DFT results

orthorhombic Al1 Au1 La2 Se5 [Cmc2_1, no. 36] | r2SCAN+rVV10 | field gradient Vzz (Au): 36.2 ×10²¹ V/m² | field gradient's asymmetry (Au): 0.31 | quadrupole coupling size (Au): 479 MHz | highest NQR line (Au): 243 MHz
rhombohedral Au1 Se1 Sn2 [R-3m, no. 166] | r2SCAN+rVV10 | field gradient Vzz (Au): -16.3 ×10²¹ V/m² | field gradient's asymmetry (Au): 0.00 | quadrupole coupling size (Au): 216 MHz | highest NQR line (Au): 108 MHz
orthorhombic Er3 Ga9 Pt2 [Immm, no. 71] | r2SCAN | field gradient Vzz (Pt): -1.38 ×10²¹ V/m² | field gradient's asymmetry (Pt): 0.39
rhombohedral Ba2 Pd1 Pt3 [R-3m, no. 166] | r2SCAN | field gradient Vzz (Pt): -30.5 ×10²¹ V/m² | field gradient's asymmetry (Pt): 0.02
orthorhombic Au1 Cl2 Fr3 [Immm, no. 71] | r2SCAN+rVV10 | field gradient Vzz (Au): 0.74 ×10²¹ V/m² | field gradient's asymmetry (Au): 0.21 | quadrupole coupling size (Au): 9.77 MHz | highest NQR line (Au): 4.92 MHz
monoclinic Ir1 Ti4 Zn1 [C2/m, no. 12] | r2SCAN | field gradient Vzz (Ir): -10.7 ×10²¹ V/m² | field gradient's asymmetry (Ir): 0.00 | quadrupole coupling size (Ir): 212 MHz | highest NQR line (Ir): 106 MHz
monoclinic Ir1 Mg2 Sn2 [C2/m, no. 12] | r2SCAN | field gradient Vzz (Ir): -11.9 ×10²¹ V/m² | field gradient's asymmetry (Ir): 0.59 | quadrupole coupling size (Ir): 234 MHz | highest NQR line (Ir): 124 MHz
Pt2Cu2ZnGa2 [C2/m] | r2SCAN | field gradient Vzz (Pt): 9.76 ×10²¹ V/m² | field gradient's asymmetry (Pt): 0.96
orthorhombic Ba3 Pt2 Sn7 [Cmmm, no. 65] | r2SCAN | field gradient Vzz (Pt): -4.33 ×10²¹ V/m² | field gradient's asymmetry (Pt): 0.53
hexagonal Au1 Cs3 O1 [P6_3/mmc, no. 194] | r2SCAN+rVV10 | field gradient Vzz (Au): -2.75 ×10²¹ V/m² | field gradient's asymmetry (Au): 0.00
monoclinic Au1 Pt5 [C2/m, no. 12] | r2SCAN | field gradient Vzz (Au): -1.77 ×10²¹ V/m² | field gradient's asymmetry (Au): 0.23 | quadrupole coupling size (Au): 23.4 MHz | highest NQR line (Au): 11.8 MHz
monoclinic Br8 Hg1 I2 [C2/m, no. 12] | r2SCAN+rVV10 | field gradient Vzz (Hg): -58.5 ×10²¹ V/m² | field gradient's asymmetry (Hg): 0.17 | quadrupole coupling size (Hg): 547 MHz | highest NQR line (Hg): 275 MHz
Pd9PtAl2 [P4/mmm] | r2SCAN | field gradient Vzz (Pt): -6.32 ×10²¹ V/m² | field gradient's asymmetry (Pt): 0.00
orthorhombic Ag3 Au2 Zn2 [Immm, no. 71] | r2SCAN | field gradient Vzz (Au): -7.79 ×10²¹ V/m² | field gradient's asymmetry (Au): 0.86 | quadrupole coupling size (Au): 103 MHz | highest NQR line (Au): 57.4 MHz
orthorhombic N1 Sc1 Ti1 [Pnma, no. 62] | r2SCAN | field gradient Vzz (Sc): 0.40 ×10²¹ V/m² | field gradient's asymmetry (Sc): 0.16 | quadrupole coupling size (Sc): 2.13 MHz | highest NQR line (Sc): 0.456 MHz | field gradient Vzz (Ti): -0.97 ×10²¹ V/m² | field gradient's asymmetry (Ti): 0.90
tetragonal In3 Pt1 Sr1 [I4mm, no. 107] | r2SCAN | field gradient Vzz (Pt): -4.21 ×10²¹ V/m² | field gradient's asymmetry (Pt): 0.00